DFT results

PET-MAD-S 1.6 (machine-learned potential) predicts that rhombohedral ordered Ga0.5Al0.5P0.25Sb0.75 [R3m, rhombohedral] has a volume per atom of 27.0 Å³ per atom.
optB88-vdW predicts that hexagonal Zr3IrGa5 [P-62m, hexagonal] has a volume per atom of 17.8 Å³ per atom.